DFT results

- In9Ga3Se9Te2S (#157): HSE06@PBE calculated Eg 0.8 eV
- CdZnS2 (R3m), (11-20) surface, 4.0 Å film: HSE06@PBE calculated Eg 3.4 eV